Simulation summary

crystal & space group & theory & remark & E_f [eV/atom] \\
\hline
AuInSe2 & R3m & PBE & doubtful: it includes the strain energy of another functional's geometry & -0.19 \\